DFT results

Compound & Symmetry & Case & experiment & Method & Remark & Result \\
\hline
reaction YOCl(g) + e⁻ → YO(g) + Cl⁻(g) & - & - & - & PBE0-D3(BJ)//ωB97X-D3(BJ) & not checked against measurements & reaction threshold energy from thermochemistry at 0 K 1.13 eV \\
solid CH3BCl5NSi (SMILES CN(B(Cl)Cl)[Si](Cl)(Cl)Cl) & - & molecular crystal, space group P21/m, 2 formula units per primitive cell & - & r²SCAN-D4//rev-vdW-DF2 & the same calculation in rev-vdW-DF2 missed its lab check on differences between like compounds; melting and decomposition are ignored & log10 of the vapor pressure in Pa at 0 °C 2.3; log10 of the vapor pressure in Pa at 25 °C 3.4; log10 of the vapor pressure in Pa at 50 °C 4.3; log10 of the vapor pressure in Pa at 100 °C 5.7; sublimation point at 1 Torr 270 K \\
antipolar o-HfO2 (010) film (Pbca, freestanding, 5 cation layers thick) & - & indexed on a 10.0 × 5.2 × 5.0 Å cell, bare & - & r²SCAN+rVV10 & not checked against measurements & E_surf (mean of both faces) 2.23 J m-2; ΔE vs. bulk monoclinic (P21/c) 724.6 meV per cation; parent-crystal ΔE vs. bulk monoclinic (P21/c) 24.0 meV per cation; absolute electrostatic potential energy difference between the vacuum regions on either side of the slab 0.00 eV \\
Ga in place of one Si atom in the top plane of the Si-terminated hexagonal MoSi2(10-11) surface & - & - & - & rev-vdW-DF2 & this method missed its lab check on pure metals & substitution energy of Ga for Si (Ga referenced to gas-phase GaH3 minus 3/2 H2, Si to solid Si) -1.46 eV; segregation energy relative to the equivalent site 4.5 Å below the surface (negative if this site is favored) -0.46 eV \\
aqueous cleavage of the Si-Si bond of Si(AsH2)(SiH3)(OH)-SiH3 (a cluster model of silicon with arsenic) by F⁻ & - & 3 further explicit waters, etchant at 1 mol/L, associative path & - & ωB97M-V/SMD//B3LYP-D4 & this method missed its lab check & ΔEel(separated reactants → reactant complex) -48.8 kJ/mol; electronic energy ΔE of the first TS (formation of the silicon-fluorine bond) with the isolated reactants as zero -34.5 kJ/mol; electronic energy of the intermediate adduct with respect to the isolated reactants -47.7 kJ/mol; electronic energy of the second transition state relative to the separated reactants (Si-Si breaks and H transfer) 3.0 kJ/mol; electronic energy of the post-reactive complex measured from the reactants at infinite separation -122.4 kJ/mol \\
gas-phase reaction HfCl4 + Si(CH3)(OSiH3)3 → Hf(CH3)Cl3 + SiCl(OSiH3)3 & - & second reactant: a molecular model of a methyl; surface modeled: a low-k organosilicate & - & transition-state theory with Eckart tunneling on PW6B95-D3(BJ)//ωB97X-D3(BJ) & not checked against measurements; another of the model's groups binds in the highest saddle, which may lie too low & log10 rate constant (cm3 molecule-1 s-1, 100 °C, high-P limit) -33.4; log10 rate constant (cm3 molecule-1 s-1, 200 °C, high-P limit) -29.8; log10 rate constant (cm3 molecule-1 s-1, 300 °C, high-P limit) -27.3; log10 rate constant (cm3 molecule-1 s-1, 400 °C, high-P limit) -25.6 \\
reaction Ta(NH3)Cp(CO)* → Ta(NH2)Cp(CO)* + H* on N-terminated ε-TaN(10-11) & - & - & - & r²SCAN+rVV10//rev-vdW-DF2 & this method puts whole depositions too far uphill & reaction energy with each species adsorbed separately -1.56 eV \\
the aqueous equilibrium [Ga(C2O4)(H2O)4]⁺ ⇌ [Ga(C2O4)(OH)(H2O)3] + H⁺ & - & ligand, in any protonation state: oxalate & - & PBE0-D3(BJ)/SMD//B3LYP-D4 with 12 explicit outer waters & the same calculation in ωB97M-V/SMD missed its lab check; the method's mean absolute error on like measurements is 2.2 log units & pKa (25 °C) 4.2 \\
amorphous In-Ga-Zn oxide (In:Ga:Zn = 3:1:2) & - & In atom (with a share of the trapped electrons; neighbours O at 2.27, 2.33 and 2.35 Å; nearest metal Zn at 3.32 Å; 1.66 Å from the defect) at an O vacancy (charge 0; the missing O was bonded to 2 In and 1 Ga; nearest metals In at 1.7 Å, In at 2.3 Å, Ga at 2.4 Å, Ga at 3.1 Å and Zn at 3.5 Å) & - & HSE06 on r²SCAN geometries & such values missed their lab check, which had only other elements; a learned potential made the glass; it may ionize in a larger cell & quadrupole coupling constant C_Q of ¹¹⁵In 111 MHz; asymmetry parameter η of the electric field gradient tensor 0.71 \\
cubic Dy2O3 & #206 & molybdenum interstitial & - & DD-RSH-CAM & - & minimum Mo–O interatomic distance in charge state 0 2.29 Å \\
otherwise hydrogen-terminated 4H-SiC(0001) surface with steps one bilayer high & - & reaction SiH2(g) → SiH2* (addition to dangling bonds; the Si atom bridges the two sites) at two neighbouring atoms of a step's edge (bare C and bare C), 2.62 nm² cell & - & r²SCAN+rVV10 & a structure isn't fully relaxed; one of the step's bonds has already formed & zero-point vibrational energy (ZPVE) correction to the adsorption energy of the reactant before it reacts 0.21 eV \\
electron-induced heterolysis SiH3(OCH2CF3) → SiH3⁺ + OCH2CF3⁻ in the gas phase & - & - & - & ωB97M-V//ωB97X-D3(BJ) & not checked against measurements & reaction threshold energy from thermochemistry at 0 K 10.28 eV \\
Si(100)-(2×1) with H-Si-Si-H dimers versus OH-terminated amorphous SiO2 (4.1 groups/nm²) & - & initial uptake of Si2Cl6 after the inhibitor (dimethylamino)trimethylsilane (100 Pa; a full layer wherever it stays), precursor at 10 Pa & - & transition-state theory on optB88-vdW//r²SCAN+rVV10 (no better than guessing on published processes) & r2SCAN+rVV10 missed its lab check on sticking probabilities; first steps on ideal surfaces, not a film's selectivity; one patch of a glass that a learned potential made; the limits are for a further step that takes 1 s or no time; the slab has a lower form; this approach missed its lab check on selectivity & lower-bound log10 uptake selectivity (rate on H-terminated Si over rate on SiO2) at 250 °C 3.5; upper limit at 250 °C of log10(uptake rate on H-terminated Si / uptake rate on SiO2) 6.8 \\
Re(0001) with 5.7 Cl/nm² on the terrace & - & etch step *ReCl4 + *Cl → ReCl5(g) (the Re is an adatom, and takes Cl from the terrace), 1.05 nm² cell & - & rev-vdW-DF2//r²SCAN+rVV10 & not checked against measurements; the saddle may be that of another motion & kinetic barrier 0.42 eV \\
Cu(P2O7)(H2O)4²⁻ ion in water solution & - & octahedral, doublet, ligand bound by 2 phosphoryl O; ligand, in any protonation state: pyrophosphate & - & B3LYP-D4/C-PCM with no outer waters & - & bond length from Cu to the ligand's phosphoryl O 1.954 Å; shortest Cu–OH2 bond length 2.058 Å; longest Cu–water bond distance 2.481 Å \\
bare W(110) surface & - & ordered monolayer of the amine C4H11N (R-NH2 → RNH2*, R = butyl), 3.54 molecules per nm², 1 per cell & - & r²SCAN+rVV10 on rev-vdW-DF2 geometries & not checked against measurements & SAM formation energy per molecule vs the unfunctionalized surface and gas-phase precursor (negative if exothermic) -1.55 eV; bare-surface work function Φ0 5.01 eV \\
amorphous In-Ga-Zn oxide (In:Ga:Zn = 1:3:2) & - & O atom (bonded to 1 Ga and 3 Zn at 1.87 to 2.08 Å), defect-free, quenched sample 3 & - & r2SCAN meta-GGA & such values missed their lab check; a learned potential made the glass & ¹⁷O C_Q 2.67 MHz; asymmetry parameter η of the electric field gradient tensor 0.08 \\
non-crystalline InGaZnO4 carrying 6.9 OH per nm² of surface & - & Ga atom (in C2H6Ga; bonded to 2 C, and to 2 O of the surface) of reacted GaMe3 (split into C2H6Ga (on O) and CH3 (on Ga)), coverage 0.86 per nm² & - & PBEsol ΔSCF on r²SCAN+rVV10 geometries & its lab check passed, but had no case like this; one small patch, and a learned potential made the glass; the surface is metastable, as it has a lower form; other products may be lower & EB(Ga 2p3/2) − EB(substrate Ga 2p3/2) 0.14 eV \\
β-Si3N4(0001) with surface densities of 6.0 nm⁻² for NH2 and 6.0 nm⁻² for NH & - & band of the symmetric C-H stretch of CH3 bonded to Si (one mode per cell) at the reacting site after the step N-H* + SiMe2(NMe2)2 → N-SiMe(NMe2)2* + CH4, 1.5 nm² cell & - & r²SCAN+rVV10 & not checked against measurements; the product may have lower forms & integrated IR absorption intensity per cell, polarised along the surface normal 4.8 km/mol \\
C2H4* → 2 CH2* on Al-terminated Al3Ti(110) & - & - & - & harmonic transition-state theory on r²SCAN+rVV10//rev-vdW-DF2 & the same calculation in rev-vdW-DF2 missed its lab check on barriers & log10 kf(200 °C) in s⁻¹ 0.9; log10 kf(300 °C) in s⁻¹ 3.1; log10 kf(400 °C) in s⁻¹ 4.8; log10(k_rev/s⁻¹) at 300 °C, per site at unit coverages -1.2; log₁₀ of the surface reaction probability per collision from the gas phase at 300 °C -9.3 \\
surface reaction Al(CH3)3_ads → Al(CH3)2_ads + CH3_ads on Mo(110) with a Br precoverage of 5.3 × 10¹⁴ atoms/cm² & - & 1.12 nm² cell & - & rev-vdW-DF2 & this method missed its lab check on clean surfaces' barriers; the layer rearranges into a higher form than its reference, and a lower one may exist & saddle-point energy with respect to the gaseous reactant -0.88 eV \\
gas-phase dissociation Zr(NH2)3(NMe2) → Zr(NH2)3 + NMe2 & - & - & - & PBE0-D3(BJ)//ωB97X-D3(BJ) & not checked against measurements & D_0 3.58 eV \\
non-crystalline TiO2 with 4.1 surface OH groups per square nanometer & - & reaction Ru(tmm)(CO)3 → Ru(tmm)(CO)2* + CO (Ru(tmm)(CO)3 = tricarbonyl(trimethylenemethane)ruthenium) at a full inhibitor layer of pyridine (bound by pyridine + H* → C5H6N*; 1.4 per nm²), 1.46 nm² cell, gas at 10 Pa & - & transition-state theory on r²SCAN+rVV10 & not checked against measurements; an unconfirmed saddle; one patch of a glass that a learned potential made; the reference layer relaxed to a lower form; the separated products may be too high; with estimated vibrations & base-10 logarithm of the per-site net rate in s⁻¹ at 150 °C, assuming no competing reactions -13.5; base-10 logarithm of the per-site net rate in s⁻¹ at 250 °C, assuming no competing reactions -11.1; base-10 logarithm of the per-site net rate in s⁻¹ at 350 °C, assuming no competing reactions -9.4 \\
cubic Pb & #225 & (100)-oriented surface, unreconstructed & Pb (Fm-3m): mean surface energy = 0.61 J/m² & RPBE on rescaled PBEsol geometries & not checked against measurements & E_surf 0.24 J m-2 \\